Computed values

- trigonal Ag2 Fe1 In1 O4 [#164], at 600 kelvin: r²SCAN+U κL along a in a single 100 nm grain 4.7 W m⁻¹ K⁻¹, κL along b in a single 100 nm grain 4.7 W m⁻¹ K⁻¹, lattice thermal conductivity along the c axis within a single 100 nm grain 5.4 W m⁻¹ K⁻¹
- tetragonal ordered CuIn0.5Ga0.5Te2 [#121], at 300 kelvin: r²SCAN+rVV10 κL along a in a single 100 nm grain 4.5 W m⁻¹ K⁻¹, κL along b in a single 100 nm grain 4.5 W m⁻¹ K⁻¹, lattice thermal conductivity along the c axis within a single 100 nm grain 3.3 W m⁻¹ K⁻¹
- tetragonal Co1 N1 O1 Zn1 [#129], at 600 kelvin: r2SCAN κL along a in a single 100 nm grain 6.8 W m⁻¹ K⁻¹, κL along b in a single 100 nm grain 6.8 W m⁻¹ K⁻¹, lattice thermal conductivity along the c axis within a single 100 nm grain 3.2 W m⁻¹ K⁻¹
- Sr2ZnP2 [Ibam], at 300 K: r²SCAN+rVV10 κL along a in a single 100 nm grain 2.0 W m⁻¹ K⁻¹, κL along b in a single 100 nm grain 1.5 W m⁻¹ K⁻¹, lattice thermal conductivity along the c axis within a single 100 nm grain 2.2 W m⁻¹ K⁻¹
- monoclinic F4 Mn1 Na1 [#14], at 300 kelvin: r²SCAN+U κL along a in a single 100 nm grain 1.8 W m⁻¹ K⁻¹, κL along b in a single 100 nm grain 2.4 W m⁻¹ K⁻¹, lattice thermal conductivity along the c axis within a single 100 nm grain 2.7 W m⁻¹ K⁻¹
- InAlN2 [I-42d], at 300 K: r2SCAN κL along a in a single 100 nm grain 16 W m⁻¹ K⁻¹, κL along b in a single 100 nm grain 16 W m⁻¹ K⁻¹, lattice thermal conductivity along the c axis within a single 100 nm grain 14 W m⁻¹ K⁻¹
- trigonal ordered AgIn0.5Al0.5O2 [#164], at 600 kelvin: r2SCAN κL along a in a single 100 nm grain 5.5 W m⁻¹ K⁻¹, κL along b in a single 100 nm grain 5.5 W m⁻¹ K⁻¹, lattice thermal conductivity along the c axis within a single 100 nm grain 5.0 W m⁻¹ K⁻¹
- orthorhombic Cu3 P1 Se4 [#31], at 300 kelvin: r2SCAN κL along a in a single 100 nm grain 1.5 W m⁻¹ K⁻¹, κL along b in a single 100 nm grain 1.3 W m⁻¹ K⁻¹, lattice thermal conductivity along the c axis within a single 100 nm grain 1.7 W m⁻¹ K⁻¹